First-principles data

When Nb$_2$Cu$_3$Al [P6$_3$/mmc] is calculated with HSE12s, the total magnetic moment per atom is 0.32 μB/atom.
We ran HSE12s on the MnRh$_6$Al$_5$ (010) surface [Cmmm] (12.6 Å film) and found that its total magnetic moment per atom is 0.43 μB/atom.
When K$_3$CrH$_6$ [Fm$\bar{3}$m] is calculated with BLYP, the total magnetic moment per atom is 0.30 μB/atom.
We ran SOGGA on the (100) surface of MnB [Cmcm] (5.8 Å film) and found that its total magnetic moment per atom is 1.15 μB/atom.